Simulation summary

When cubic perovskite lead titanium oxide (started as Pm-3m) is calculated with GGA-PBE, the total-energy difference E − E_P4mm is 43.86 meV/atom.